Computed values

A Zn atom (with a share of the trapped electrons; neighbours O at 2.01, 2.02, 2.20 and 2.35 Å; nearest metal Zn at 2.38 Å; 4.31 Å from the defect) at interstitial H (charge -1; as a hydroxyl; nearest metals Zn at 2.5 Å, Ga at 2.7 Å, Zn at 2.7 Å, In at 2.8 Å and Zn at 2.8 Å) in amorphous InGaZnO4 was studied in r²SCAN (remark: such values missed their lab check; a learned potential made the glass; metals trap two of the electrons, and in HSE06 such forms are almost never as stable as charge +1; includes a lasting rearrangement of the glass), where its quadrupole coupling C_Q of ⁶⁷Zn equals 16.1 MHz and its field-gradient asymmetry η equals 0.31.